Calculated properties

1. Bi2Te3-type In2Te3 (R-3m): optB88-vdW (remark: doubtful: the result may owe much to the strain of another method's geometry) D(E) averaged from about 0.2 eV below to about 0.2 eV above EF 0.319 states/eV per atom
2. CaRu₂As₂ (I4/mmm): HSE06 hybrid DFT D(E) averaged from about 0.2 eV below to about 0.2 eV above EF 0.217 states/eV per atom
3. Ti₃Ir (Fm3̄m): LAK (remark: doubtful: the cells may be in different spin or electronic states, so their differences needn't come from the stated change) D(E) averaged from about 0.2 eV below to about 0.2 eV above EF 1.518 states/eV per atom, Fermi-surface average of vF 2.887 10⁵ m/s
4. Ba₂Au (Fm3̄m): DFT (PBEsol) D(E) averaged from about 0.2 eV below to about 0.2 eV above EF 1.172 states/eV per atom, Fermi-surface average of vF 3.983 10⁵ m/s, Hill shear modulus 6.86 GPa, aggregate Young's modulus Y (VRH) 18.78 GPa, C11 49.36 GPa, C12 11.14 GPa
5. ScSnN (P-6m2): HSE12s D(E) averaged from about 0.2 eV below to about 0.2 eV above EF 0.214 states/eV per atom
6. MgYSn₂ (P4/mmm): DFT-LDA D(E) averaged from about 0.2 eV below to about 0.2 eV above EF 0.463 states/eV per atom, Fermi-surface average of vF 6.854 10⁵ m/s
7. TiCu2Co2 (I4/mmm): r2SCAN meta-GGA D(E) averaged from about 0.2 eV below to about 0.2 eV above EF 0.583 states/eV per atom, spin polarisation in the vicinity of the Fermi level 1.77 %, maximum local spin moment 1.889 Bohr magnetons
8. PtNiGeSi (Pmm2): DFT-LDA D(E) averaged from about 0.2 eV below to about 0.2 eV above EF 0.236 states/eV per atom, Fermi-surface average of vF 6.391 10⁵ m/s
9. Ru₃Al₂Sn (P3̄m1): optB88-vdW D(E) averaged from about 0.2 eV below to about 0.2 eV above EF 0.621 states/eV per atom
10. TiGe₂ (I4/mmm), on the lattice of MoGe2: rMS-RPBEl D(E) averaged from about 0.2 eV below to about 0.2 eV above EF 0.837 states/eV per atom, Fermi-surface average of vF 4.517 10⁵ m/s
11. CuAg₂Pd (I4/mmm): optB88-vdW D(E) averaged from about 0.2 eV below to about 0.2 eV above EF 0.300 states/eV per atom
12. MnNi3Ga2 (P-3m1), +0.75% biaxial strain in the (0001) plane: DFT (PBEsol) D(E) averaged from about 0.2 eV below to about 0.2 eV above EF 0.599 states/eV per atom, spin polarisation in the vicinity of the Fermi level -26.77 %, maximum local spin moment 3.297 Bohr magnetons, elastic strain energy 1.555 meV atom⁻¹, mean in-plane normal stress in the tension-positive convention 2.757 GPa
13. ZrTa₂N (P4/nmm): HSE06 hybrid DFT D(E) averaged from about 0.2 eV below to about 0.2 eV above EF 0.443 states/eV per atom
14. Ta₄AuIn₃ (P4/mmm): DFT-LDA D(E) averaged from about 0.2 eV below to about 0.2 eV above EF 0.555 states/eV per atom
15. SrAg₂GaGe (Imm2): HSE06 hybrid DFT D(E) averaged from about 0.2 eV below to about 0.2 eV above EF 0.333 states/eV per atom
16. TaRuNiAl (P4mm): rSCAN D(E) averaged from about 0.2 eV below to about 0.2 eV above EF 0.808 states/eV per atom, Fermi-surface average of vF 3.527 10⁵ m/s